When orthorhombic Ta10Ge3Si3 (Fmm2) (-1% [100] uniaxial strain) is calculated with r2SCAN, the density of states within about 0.4 eV of the Fermi level is 0.347 states/eV per atom, the energy relative to the unstrained cell is 1.578 meV/atom and the uniaxial stress, positive in tension is -3.095 GPa.